According to optB88-vdW//rev-vdW-DF2, the Langmuir–Hinshelwood step acac(a) + N2H4(a) → Hacac(a) + NH2NH(a) over Ru(10-15) (Hacac: acetylacetone (enol), acac: acetylacetonate) (remark: not checked against measurements) has a reaction energy (each species adsorbed separately) of 0.11 eV. At the r2SCAN+rVV10 level, the band of the Si-O stretch of OH bonded to Si (mixed with the bend of OH bonded to Si; motion of the slab's own bonds; 5 modes per cell) at the reacting site before the step O-H* + HfCl4 → O-HfCl3* + HCl on α-cristobalite SiO2(101) surface with 4.9 single silanol groups per nm² (1.6 nm² cell) (remark: such values missed their lab check in r2SCAN+rVV10) shows a harmonic wavenumber (intensity-weighted mean) of 917 cm-1 and a harmonic wavenumber with D in place of H of 880 cm-1. According to rev-vdW-DF2, AlCl3 on an otherwise clean Co(0001) surface (coverage 1.19 per nm², intact) (remark: the same calculation in r2SCAN+rVV10 missed its lab check; at best metastable, as a reacted form is lower in r2SCAN+rVV10) has an adsorption energy (against half a free Al2Cl6 molecule) of -1.09 eV. According to r2SCAN+rVV10//rev-vdW-DF2, the reaction Mo(NH2)(CO)* → Mo(NH2)* + CO* on Mo/N-terminated β-Mo2N(001) (remark: the same calculation in rev-vdW-DF2 missed its lab check) has an activation barrier from the adsorbed reactant of 0.69 eV. At the B3LYP-D4/C-PCM with no outer waters level, aqueous-phase [PdCl(H2O)3]+ (square planar, singlet) shows a O-H bond length of the most positive H of 0.976 Å, a zero-point energy of 203.9 kJ/mol and a coordination number of Pd of 4. At the RPBE//r2SCAN+rVV10 level, the reaction GeCl2(g) → GeCl2* (addition to dangling bonds; the Ge atom bridges the two sites) at the two atoms of the upper terrace's last dimer (bare Si and bare Si) on otherwise H-covered Si(001)-(2×1) with SB steps (rebonded) (4.73 nm² cell) (remark: not checked against measurements) shows a reaction energy (from the separated reactants to the product) of -1.15 eV. At the HSE06 level, an As-on-O substitution in ordered Hf0.5Zr0.5O2 (No. 4) (an ordered alloy, on the 2a site with 2 Zr + 1 Hf + 1 O neighbours at a mean 2.21 Å, with the pure elements as reservoirs) (remark: an unsure finite-size correction; not checked against measurements) shows a formation energy with Fermi level at valence band top (charge +7) of -7.94 eV. At the PBEsol ΔSCF on r2SCAN geometries level, a Si-on-B substitution in BN (No. 216) (charge -1, atom: Si with 4 N at 1.69 to 1.77 Å and 2 B at 2.07 Å, part of the defect) (remark: such values missed their lab check; the frozen core may make Si's shifts 10 to 20% too large) shows a core-level Si 2p binding-energy shift (relative to Si on B's site at charge +1) of -2.11 eV. According to r2SCAN+rVV10, a slab model of the tetragonal HfO2 (112) surface (P42/nmc, free-standing, 8 cation layers) (indexed on a 3.6 × 3.6 × 5.2 Å cell, with 3 × (O replaced by NH) on each face per 36 Å² cell) (remark: not checked against measurements) has a mean bond length of N bound to 4 cations (inside the film) of 2.15 Å and a mean Bader charge of N bound to 4 cations (inside the film) of -1.69 e. According to HSE06-D3(BJ)//r2SCAN+rVV10, the reaction O-H* + Mo(MeCp)(CO)2(NO) → O-Mo(CO)2(NO)* + MeCpH (Mo(MeCp)(CO)2(NO) = dicarbonyl(methylcyclopentadienyl)(nitrosyl)molybdenum) at a full inhibitor layer of (dimethylamino)trimethylsilane (bound by SiMe3(NMe2) + H* → SiC3H9* + C2H7N; 2.7 per nm²) on amorphous Al2O3 with 7.2 OH per 100 Å² of surface (1.11 nm² cell) (remark: not checked against measurements; one patch of a glass that a learned potential made; the slab has a lower form) has a reaction energy (from the separated reactants to the adsorbed products) of 1.95 eV and a reaction energy (from the separated reactants to the separated products) of 1.08 eV. At the ωB97X-D3(BJ) level, gaseous Mo(C6H6)⁺ (doublet, cation of: (benzene)molybdenum) shows a Mo-C distance (center to ligand) of 2.161 Å. At the r2SCAN level, a Ga atom (bonded to 5 O at 1.83 to 2.07 Å) in amorphous Ga-Zn oxide (Ga:Zn = 2:1) (defect-free, quenched sample 2) (remark: such values missed their lab check; a learned potential made the glass) shows a quadrupole coupling C_Q of ⁷¹Ga of 9.2 MHz and a field-gradient asymmetry η of 0.63.